Computed values

PET-OMat-S (machine-learned potential) gives AgAu<sub>3</sub>Pd (P3m1) an energy of formation of 0.09 eV/atom.

PET-OMat-S (machine-learned potential) gives Co2DyGeSn (I4mm, No. 107) a volume of 17.7 Å³/atom.

DFT-PBEsol gives a sheet of InSbSeTe2 (on the lattice of BiSbSeTe2) (remark: doubtful) an electron affinity of 4.90 eV.

DFT-PBEsol gives PdSb<sub>4</sub> (Ccce) a lowest optical phonon at the zone centre (negative if imaginary) of 26.60 cm⁻¹.